{"compound": "Ag₅Cu₄", "space_group": "No. 139", "method": "BEEF-vdW", "computed band gap [eV]": 0.0}
{"compound": "Ca₂LaPt₂PdGe₃", "space_group": "No. 38", "method": "PBEsol+DMFT", "computed band gap [eV]": 0.0}
{"compound": "CdTiO₃", "space_group": "No. 26", "method": "DFT-PBEsol", "computed band gap [eV]": 2.4, "expt.": "CdTiO3 (phase not stated): band gap = 2.8 eV"}
{"compound": "Mn4GaC2As", "space_group": "P-6m2", "system": "at 4.5 GPa", "method": "PBEsol+DMFT", "computed band gap [eV]": 0.0}